DFT results

Hf<sub>3</sub>VCo<sub>4</sub> (#123) by HISS => DOS near E<sub>F</sub> (about ±0.2 eV) 0.236 states/eV per atom, spin polarization near E<sub>F</sub> 70.86 %, largest on-site spin moment 1.681 Bohr magnetons